NaAuO₂ (Cmcm, No. 63) was studied in r²SCAN+rVV10, where its computed energy gap equals 1.42 eV. Within DD-r²SCANH with spin-orbit coupling, Ba₄Nb₂O₉ (P6₃/m, No. 176) is found to have a computed energy gap of 6.36 eV. Within DD-r²SCANH with spin-orbit coupling, BaZn2O3 (Pna21) is found to have a computed energy gap of 4.62 eV. Within hybrid DFT (HSE06), ordered Ga₀.₇₅Al₀.₂₅Se (P6₃mc, No. 186) is found to have a computed energy gap of 1.83 eV.